Simulation summary

r2SCAN gives Li3AgPb4Te4F4 [I-42m] a mean atomic volume of 22 A^3/atom.
SevenNet-l3i5 (machine-learned potential) gives MnFe6Al5 [Cmmm] a mean atomic volume of 12 A^3/atom.
r2SCAN predicts that ordered Mg<sub>0.25</sub>Cd<sub>0.5</sub>Hg<sub>0.25</sub>Te [R3m] has a mean atomic volume of 35 A^3/atom.
rVV10 predicts that VTeSe<sub>4</sub> [P-1] has a mean atomic volume of 25 A^3/atom.